{"compound": "an As dangling bond (backed by two Ga and one In) near the interface of Al2O3 on In0.5Ga0.5As(110)", "system": "0.6 Å into the In0.5Ga0.5As from interface 1, the upper (110) face of In0.5Ga0.5As against Al2O3", "method": "DFT-HSE06", "remark": "one site in one model; the defect moves or rebonds away from this site; a charge may be bound only by the small cell; this method missed its lab check", "a_iso (75As, atom with the most spin, q = 0) [MHz]": 20.4}